Simulation summary

transition-state theory on rev-vdW-DF2//r2SCAN+rVV10 run on Si(100)-(2×1) passivated with one H per dimer atom (two per dimer), etch step (*O)(*Si)(*SiH)SiF + HF(g) + H2O(g) → (*O)(*Si)SiF2 + *SiH2 + H2O(g) (HF breaking the Si-Si dimer bond, with H2O as the proton's relay; O inserted in one of its back bonds), periodic surface cell, 1.18 nm² in area (remark: r2SCAN+rVV10 missed its lab check on barriers) finished: log10 of the rate constant (s⁻¹) from the adsorbed state at 25 °C = -6.0, log10 of the rate constant (s⁻¹) from the adsorbed state at 250 °C = 1.2, log10 of the rate constant (s⁻¹) from the adsorbed state at 600 °C = 5.0
transition-state theory on r2SCAN+rVV10 run on hydroxylated α-cristobalite SiO2(101) with 4.9 single silanols per nm², reaction Al-O-H* + HfCl4 → Al-O-HfCl3* + HCl (next cycle's ligand exchange; following O-H* + AlMe3 → O-AlMe2* + CH4 and then O-AlMe2* + H2O → O-AlMe(OH)* + CH4 and then O-AlMe(OH)* + H2O → O-Al(OH)2* + CH4; the grafted Al is bonded to one O and one OH of the surface), slab model with a 1.63 nm² lateral cell (remark: this method missed its lab check on barriers; the products lie above the transition state) finished: log10 of the rate constant in s⁻¹ from the adsorbed state at 100 °C = -0.2, log10 of the rate constant in s⁻¹ from the adsorbed state at 200 °C = 2.7, log10 of the rate constant in s⁻¹ from the adsorbed state at 300 °C = 4.6, log10 of the rate constant in s⁻¹ from the adsorbed state at 400 °C = 5.9
transition-state theory on r2SCAN+rVV10 run on H-covered Si(001)-2×1, with its top two layers of Ge, reaction H* + H* → H2(g) (recombinative desorption) at the two atoms of one dimer (Ge-H and Ge-H), slab model with a 2.36 nm² lateral cell (remark: this method missed its lab check on barriers; a higher saddle may lie on the way; a lower path may exist; other bonds change too; the surface rearranged as it relaxed) finished: log10(k/s⁻¹) at 400 °C = -2.6, log10(k/s⁻¹) at 600 °C = 1.1, log10(k/s⁻¹) at 800 °C = 3.5, log10(k/s⁻¹) at 1000 °C = 5.1